First-principles data

Q: What does HSE06 give for the (101) surface of BaFe2Si2 (I4/mmm) (11.4 Å film)?
A: The net magnetic moment is 0.91 μB per atom.

Q: What does HSE06 give for substitutional copper on the zinc site in tetragonal InZn2AgTe4 (I-42m, #121) (on 1 of 8 sublattice sites) (remark: doubtful: it includes the strain energy of another functional's geometry)?
A: The substitution energy is 1.38 eV.

Q: What does rev-vdW-DF2 give for cubic AlMn (Pm-3m, #221)?
A: The density of states within about 0.4 eV of the Fermi level is 1.173 states/eV per atom, the spin polarisation near the Fermi level is -57.08 % and the largest spin moment on one atom is 1.982 μB.
Measurements on AlMn (τ, P4/mmm) find an ordered moment of 1.94 μB (for Mn).

Q: What does PBEsol give for a (100)-cut slab of IrLa3 (ca. 11 Å thick, outermost lanthanum exchanged for praseodymium)?
A: The work function is 3.00 eV.

Task: estimate the HSE06 result for neutral antisite copper on the nickel sublattice in rhombohedral Cu2NiLa (R3m, #160) (32 atoms per supercell).
Answer: density of states within about 0.4 eV of the Fermi level 0.429 states/eV per atom

Q: What does HSE06 give for tetragonal AlIrSc2 (P4/mmm, #123)?
A: The mean Fermi velocity is 9.005 10⁵ m/s.

Task: estimate the PET-OMat-S (machine-learned potential) result for monoclinic FeRu2HfC (C2/m, #12).
Answer: volume 12.8 Å³ per atom

Q: What does PBEsol give for tetragonal NiRhYB2C (I-4m2, #119)?
A: The elastic constant C33 is 345.2 GPa, the elastic constant C44 is 57.04 GPa, the Poisson's ratio (Hill average) is 0.326, the longitudinal speed of sound in a polycrystal is 6.836 km/s, the transverse speed of sound in a polycrystal is 3.471 km/s and the elastic Debye temperature is 516.6 K.

Q: What does HLE17 give for substitutional zirconium on the tantalum site in monoclinic Ta2Ca2O7 (C2/m, #12) (on 1 of 6 sublattice sites)?
A: The net spin moment of the cell is 0.998 μB and the largest spin moment on one atom is 0.431 μB.

Task: estimate the HSE06 result for the orthorhombic Ir2Mo (1 0 0) surface (Pnma, #62) (7.1 Å slab) (remark: doubtful: it includes the strain energy of another functional's geometry).
Answer: surface energy 3.36 J/m²

Task: estimate the r²SCAN+rVV10 result for a neutral interstitial fluorine atom in monoclinic Bi3SbSe3Te3 (Cm, #8) (30-atom simulation cell, with respect to the elemental phases).
Answer: formation energy -2.11 eV

Task: estimate the PBEsol+D3(BJ) result for the cubic SnSrF6 (0 0 1) surface (Fm-3m, #225) (4.4 Å slab).
Answer: electron affinity 3.27 eV

Task: estimate the LDA result for the pyrite-type SiN2 (1 1 0) surface (6.3 Å slab).
Answer: ionization potential 5.89 eV

Task: estimate the LDA result for the (100) surface of AgHg2AlS4 (I-42m) (8.6 Å film).
Answer: electron affinity 4.91 eV

Q: What does r2SCAN give for the layered RhLiO2 (11-20) surface (R-3m, #166) (6.1 Å slab)?
A: The ionization potential is 4.43 eV.

Task: estimate the HSE06 result for trigonal AlAgS2 (P3m1, #156).
Answer: calculated widest gap near the Fermi level 2.844 eV and calculated gap between filled and empty levels 2.844 eV
Experimentally, AlAgS2 (chalcopyrite, I-42d) has a band gap of 3.13 eV.